DFT results

Formula & Space group & System & Theory & Remark & Result \\
\hline
ordered As2S1.5Te1.5 & - & P substituting for Te (PTe) (6-fold site) in a sheet, 1 in 6 & PBEsol & - & energy of substitution 0.6 eV \\
Ca8PtIn2 & C2/m & (001) surface plane, 13.5 Å film & AM05 & doubtful: it includes the strain energy of another functional's geometry & surface energy 0.9 J/m2 \\
CaPtAl2 & R3m & (11-20) surface plane, 10.8 Å film & r2SCAN & - & surface energy 1.2 J/m2 \\
M'-LuTaO4 & P2/c & antimony incorporated on the lutetium sublattice, 1 in 4 & DD-r2SCANH & - & calculated max. energy gap near E_F 4.503 eV; calculated highest occupied to lowest unoccupied eigenvalue gap 4.503 eV \\